Crystal & Space group & Method & Theoretical energy gap [eV] \\
\hline
orthorhombic BaSO4 (barium sulphate) & Pnma & DFT-HSE06 & 8.1 \\